In4N3As (Pmm2) by GGA-PBEsol (remark: doubtful) → intrinsic resistivity at 300 K 180.0 micro-ohm cm
HfTaW (Imma) by r²SCAN → intrinsic resistivity at 300 K 30.8 micro-ohm cm
Zr2ZnN (R-3m) by r²SCAN → intrinsic resistivity at 300 K 38.5 micro-ohm cm
ZrNb3C4 (Pmmm) by GGA-PBEsol → intrinsic resistivity at 300 K 24.4 micro-ohm cm
MoRh5 (P-62m), on the lattice of MoPd5 by GGA-PBEsol → intrinsic resistivity at 300 K 20.3 micro-ohm cm
HfTi2VN4 (P3m1) by GGA-PBEsol → intrinsic resistivity at 300 K 57.9 micro-ohm cm
V3WGa2C2 (P3m1) by r²SCAN → intrinsic resistivity at 300 K 22.1 micro-ohm cm
SrAuLiSi2 (I-4m2) by r²SCAN → intrinsic resistivity at 300 K 17.3 micro-ohm cm
RuPtAl2 (P4/mmm) by r²SCAN → intrinsic resistivity at 300 K 3.0 micro-ohm cm
Nb5TaC3N3 (P3m1) by GGA-PBEsol → intrinsic resistivity at 300 K 22.5 micro-ohm cm
AlZr2Au3 (P4/mmm), on the lattice of MgZr2Au3 by GGA-PBEsol → intrinsic resistivity at 300 K 21.2 micro-ohm cm
face-centered cubic Ir, +0.8% biaxial strain in the (111) plane by GGA-PBEsol → intrinsic resistivity at 300 K 4.6 micro-ohm cm; vs measured: unstrained Ir (Fm-3m): resistivity = 4.71 μΩ cm (wrought metal)
Ti2NbCu (Fm-3m), on the lattice of Ti2NbPd by GGA-PBEsol → intrinsic resistivity at 300 K 40.9 micro-ohm cm
SrW2Si2C (P4/mmm) by GGA-PBEsol → intrinsic resistivity at 300 K 41.4 micro-ohm cm
V3Mo3Sn2 (R32), on the lattice of V3Mo3Ge2 by r²SCAN → intrinsic resistivity at 300 K 36.5 micro-ohm cm
ordered NbAs0.4P0.6 (P-6m2) by GGA-PBEsol (remark: doubtful) → intrinsic resistivity at 300 K 23.7 micro-ohm cm